{"compound": "α-cristobalite SiO2(101) with 4.9 single silanols per nm²", "system": "surface O atom (bonded to Si, and to Sn of the adsorbate; 0.4 Å below the adsorbate-free surface's top heavy atom) beside the adsorbed product of the step O-H* + Sn(tBu)(NMe2)3 → O-Sn(tBu)(NMe2)2* + HNMe2, coverage 0.61 per nm²", "method": "r2SCAN+rVV10", "remark": "the product may have lower forms", "O-Si bond distance [Å]": 1.60, "oxygen–tin bond distance to the adsorbate [Å]": 1.97}